Calculated properties

K3YF7 [Cm] by r2SCAN -> magnetization M 0.09 μB/atom
AuAg₃Sc₂ [P4mm] by r2SCAN -> G-modulus 43.7 GPa, Young's modulus 115 GPa, Poisson's ratio (μ) 0.32, density 9.14 g cm⁻³, bulk modulus 105 GPa, universal anisotropy index (5G_V/G_R + K_V/K_R − 6) 1.9